First-principles data

When CoNi₂Al₈ (P1̄) is calculated with MACE-MPA-0 (machine-learned potential), the softest optical mode frequency at q = 0 (negative if unstable) is 90.25 cm⁻¹. We ran r²SCAN on Hg₂Be₄SeTe₅ (P3m1) and found that its softest optical mode frequency at q = 0 (negative if unstable) is 10.61 cm⁻¹. When Ag7Al (Pmmm) is calculated with GFN1-xTB (tight binding) (remark: doubtful: it relaxed to a cell whose proportions differ from the given one's by over 8%), the softest optical mode frequency at q = 0 (negative if unstable) is 54.89 cm⁻¹. We ran r²SCAN on HfAg₈ (I4/mmm) and found that its softest optical mode frequency at q = 0 (negative if unstable) is 77.62 cm⁻¹. We ran PBEsol on Y₂TaNbSi₂ (P4̄m2) and found that its softest optical mode frequency at q = 0 (negative if unstable) is 126.5 cm⁻¹. We ran WC on LiHfIrGe (F4̄3m) and found that its softest optical mode frequency at q = 0 (negative if unstable) is 163.0 cm⁻¹. When AgNi4Sn (F-43m) is calculated with r²SCAN, the softest optical mode frequency at q = 0 (negative if unstable) is 82.87 cm⁻¹. When Pb₂SnSiP₄ (I4̄) is calculated with PBEsol, the softest optical mode frequency at q = 0 (negative if unstable) is 31.36 cm⁻¹. When Na3LiGa4C4 (P-6m2) is calculated with PBEsol, the softest optical mode frequency at q = 0 (negative if unstable) is -120.8 cm⁻¹. We ran PET-OMat-S (machine-learned potential) on Ca2Rh (I4/mmm) and found that its softest optical mode frequency at q = 0 (negative if unstable) is 96.22 cm⁻¹. We ran rVV10 on C6H16ClIN2Zn (C2/c) and found that its softest optical mode frequency at q = 0 (negative if unstable) is 19.84 cm⁻¹. We ran CHGNet 0.3.0+D3(BJ) (machine-learned potential) on C₆H₁₀N₂O₄ (Ibam) and found that its softest optical mode frequency at q = 0 (negative if unstable) is 63.74 cm⁻¹. When ScMnGe (I4/mmm) is calculated with SevenNet-l3i5 (machine-learned potential), the softest optical mode frequency at q = 0 (negative if unstable) is 130.9 cm⁻¹. When LiNaAl₂Se₄ (I4̄2m) is calculated with PET-MAD-S 1.6 (machine-learned potential), the softest optical mode frequency at q = 0 (negative if unstable) is 79.51 cm⁻¹. We ran MACE-MPA-0 (machine-learned potential) on Ba₄Pt (Pm3̄m) and found that its softest optical mode frequency at q = 0 (negative if unstable) is 37.29 cm⁻¹. When Ca₄Pd₃PtZn₂ (C2) is calculated with PET-OMat-S (machine-learned potential), the softest optical mode frequency at q = 0 (negative if unstable) is 66.40 cm⁻¹. We ran MACE-MPA-0 (machine-learned potential) on Ba2Mg2As2O (I4/mmm) and found that its softest optical mode frequency at q = 0 (negative if unstable) is 62.19 cm⁻¹. We ran PET-OMat-S (machine-learned potential) on V4CrS4 (I4/m) and found that its softest optical mode frequency at q = 0 (negative if unstable) is 156.5 cm⁻¹. When SrLa₂SnO₆ (R3̄) is calculated with MACE-MPA-0 (machine-learned potential), the softest optical mode frequency at q = 0 (negative if unstable) is 108.7 cm⁻¹. We ran PET-MAD-S 1.6 (machine-learned potential) on BaTiP₂ (R3̄m) and found that its softest optical mode frequency at q = 0 (negative if unstable) is 103.9 cm⁻¹. When In₆MoO₁₂ (R3̄) is calculated with PBEsol, the softest optical mode frequency at q = 0 (negative if unstable) is 62.98 cm⁻¹, the average electronic part of the relative permittivity is 5.907, the directionally averaged long-wavelength refractive index is 2.430 and the birefringence (ne − no) is -0.093. We ran GFN1-xTB (tight binding) on Si4CSn3 (Pmm2) and found that its softest optical mode frequency at q = 0 (negative if unstable) is -59.68 cm⁻¹. When PdNiCuSb (Pmmm) is calculated with HSE06, the softest optical mode frequency at q = 0 (negative if unstable) is 78.60 cm⁻¹. When AgIn2AsSe2 (I-4m2) is calculated with PET-OMat-S (machine-learned potential), the softest optical mode frequency at q = 0 (negative if unstable) is 34.36 cm⁻¹.